compound  space group  case  method  remark  result
Sr2AsAt  R-3m  -  DFT-PBEsol  -  single-crystal elastic constant C44 17.45 GPa; Poisson's ratio (Voigt–Reuss–Hill average) 0.249; aggregate compressional wave velocity VP 3.125 km s⁻¹; aggregate shear-wave velocity VS 1.805 km s⁻¹; elastic-constant Debye temperature TD 180.8 K
Gd2SCl4 (001) surface  C2/c  10.3 Å thick film  HISS  -  net spin moment 2.00 μB per atom
hafnium titanium tin sulfide (Hf2TiSnS8)  C2/m  -  rVV10  -  volume per atom 22.4 Å³ per atom
tantalum tungsten molybdenum carbide (Ta2WMoC4)  P3m1  hafnium dopant on a tantalum site (site 1 of 2), sublattice concentration 1/8  PET-MAD-S 1.6 (machine-learned potential)  -  substitution energy E_sub 0.07 eV
rubidium sodium sulfide (RbNaS)  P4/nmm  (100) facet, 4.7 Å thick film  DFT-HSE06  -  IP 3.11 eV
Ge2As2Te5  P-3m1  iridium dopant on a germanium site, sublattice concentration 1/8  LAK  doubtful: the moment doesn't fit the electron count, so bands are partly filled on this k-mesh  total spin magnetic moment of the cell 0.556 μB; highest spin moment of any atom 0.055 μB
Au-Ag-In compound AuAg3In2  P3m1  mercury dopant on a silver site (site 4 of 6), sublattice concentration 1/24  DFT-r2SCAN  -  DOS within ~0.4 eV of EF 0.316 states/eV per atom
Ca3AsP2  P-62m  neutral vacancy on the phosphorus sublattice, 36-site supercell, all Δμ = 0 relative to the elemental phases  PET-OMat-S (machine-learned potential)  -  defect formation enthalpy ΔHf 1.76 eV
LiH2AsOF6  Imma  neutral vacancy on the hydrogen sublattice, supercell size: 44 atoms  DFT-PBEsol  doubtful: differences from other cells or methods may come from unequal k-meshes, smearings or other settings  highest spin moment of any atom 0.417 μB
rubidium palladium hydride (Rb2PdH2)  I4/mmm  -  DFT-HSE06  -  computed energy gap 1.76 eV
TaW6  I4/mmm  (100) surface, 6.3 Å film  DFT-HSE06  doubtful: it includes the strain energy of another functional's geometry  surface energy σ 4.40 J/m^2
beta-ZrSi  Cmcm  zinc dopant on a silicon site, sublattice concentration 1/12  DFT (LDA)  -  DOS within ~0.4 eV of EF 0.357 states/eV per atom
ruthenium copper oxide (Ru4Cu3O12)  Im-3  -  DFT-HSE06  -  DOS within ~0.4 eV of EF 0.241 states/eV per atom
Mo3S5Te  Cm  -  HISS  -  computed energy gap 1.55 eV
SrCuAsF (100) surface  P4/nmm  10.2 Å thick film  DFT-r2SCAN  -  work function Φ 3.55 eV
strontium magnesium gold germanide (SrMgAu2Ge2)  P-3m1  (11-20) facet, 11.1 Å thick film  PET-MAD-S 1.6 (machine-learned potential)  -  surface energy σ 0.82 J/m^2
aluminum carbide (Al2C)  P6_3/mmc  (11-20) facet, 9.3 Å thick film  DFT-PBEsol  -  surface energy σ 1.77 J/m^2
bismuth chromium sulfide (BiCrS3)  P-1  tin dopant on a bismuth site, sublattice concentration 1/6  DFT-r2SCAN  doubtful: the moment doesn't fit the electron count, so bands are partly filled on this k-mesh  total spin magnetic moment of the cell 17.14 μB; highest spin moment of any atom 2.945 μB
WMoS2Te2  -  arsenic dopant on a sulfur site (next to 1 Mo and 2 W) in a sheet, sublattice concentration 1/12  DFT-r2SCAN  -  substitution energy E_sub 1.81 eV
Pt-Al compound Pt3Al  I4/mcm  -  DFT-r2SCAN  -  DOS within ~0.4 eV of EF 0.481 states/eV per atom
Co-Cu-Sn compound CoCuSn4  P4/mmm  (101) facet, 3.6 Å thick film  HSE12s  -  DOS within ~0.2 eV of EF 0.521 states/eV per atom; near-EF spin polarization 9.91 %; highest spin moment of any atom 2.082 μB
KHBr2  I4/mcm  -  DFT (LDA)  doubtful: it includes the strain energy of another functional's geometry  formation energy per atom -1.28 eV atom⁻¹
Zn3Cd3B2P2O14  P1  -  DFT-r2SCAN  -  alloy formation enthalpy from the Cm parent compounds Zn3BPO7 and Cd3BPO7 0.080 meV atom⁻¹
rhodium aluminum silicide (Rh2Al2Si)  P-3m1  -  PBEsol+DMFT  -  highest long-lived on-site d-electron moment in the paramagnetic (PM) phase 0.018 μB; largest equal-time local magnetic moment of any d shell 1.124 μB; quasiparticle mass enhancement 1/Z 1.044